DFT results

| compound | space group | theory | density of states within about 0.2 eV of the Fermi energy [states/eV per atom] |
|---|---|---|---|
| tetragonal CaAuGa6 | P4/mmm | r2SCAN meta-GGA | 0.276 |